r2SCAN+rVV10 gives Y5S7 [C2/m] a bulk modulus B of 84 GPa.
r2SCAN+rVV10 gives La4Bi2Te [I-42d] an E$_{form}$ of -1.26 eV per atom.